Calculations on an O atom (bonded to 1 In, 1 Ga and 1 Zn; 3.72 Å from the defect) at an O vacancy holding two H (charge 0; as two H on metals; the missing O was bonded to 2 In, 1 Ga and 1 Zn; nearest metals Ga at 2.1 Å, In at 2.2 Å, Zn at 2.3 Å, In at 2.5 Å and Zn at 3.2 Å) in amorphous InGaZnO4 with LAK on r2SCAN geometries (remark: such values missed their lab check; a learned potential made the glass) yield a ¹⁷O C_Q of 4.84 MHz.